Calculated properties

α-cristobalite SiO2(101) with a single-silanol density of 4.9 nm⁻², reaction O-H* + O-Sn(NMe2)3* → (O)2Sn(NMe2)2* + HNMe2 (later ligand exchange; following O-H* + Sn(NMe2)4 → O-Sn(NMe2)3* + HNMe2; the grafted Sn is bonded to one O of the surface), 1.63 nm² supercell; r2SCAN+rVV10; zero-point vibrational energy correction to the reaction energy with the products separated: 0.01 eV
monoclinic HfO2 (space group P21/c), S on O's site next to Ti on Hf's site, in its lowest form at each charge; HSE (remark: the supercell may bias an open shell's anisotropy; not checked against measurements); dΔE_f/dε for (001) in-plane biaxial strain (positive in tension), q = -1, εF = 0 at the VBM: -210 meV/%; strain coefficient of the formation energy for uniaxial stress along [100], tension positive, charge state q = -1, EF = VBM: -57 meV/%
reaction Ru(Me-amd)2(CO)2* + O* → Ru(CH3NC(CH3)NCH2)(Me-amd)(CO)2* + OH* on Ru(10-15) precovered with 5.9 O per nm², 1.69 nm² cell, Me-amd: N,N'-dimethylacetamidinate; harmonic transition-state theory on optB88-vdW//rev-vdW-DF2 (remark: the same calculation in rev-vdW-DF2 missed its lab check on clean surfaces' barriers; the layer rearranges into a higher form than its reference, and a lower one may exist; the search may have missed a lower arrangement of the layer; may be too fast, as any rise to the separated fragments isn't counted); log₁₀(k1/s⁻¹), forward step, per site with θ = 1 for each adsorbed reactant, T = 200 °C: -3.9; log₁₀(k1/s⁻¹), forward step, per site with θ = 1 for each adsorbed reactant, T = 300 °C: -0.9; log₁₀(k1/s⁻¹), forward step, per site with θ = 1 for each adsorbed reactant, T = 400 °C: 1.2
wurtzite aluminum nitride, zinc replacing aluminum complexed with calcium replacing aluminum, charge 0, spin 1, about C1 symmetry, nucleus: Al with 4 N at 1.86 to 1.89 Å, 3.99 Å from the atom with the most spin; PBEsol on HSE06 geometries (remark: the isotropic part lacks core polarization); a_iso(²⁷Al): -9.85 MHz; ²⁷Al anisotropic hyperfine constant b (A∥ = a + 2b): 0.41 MHz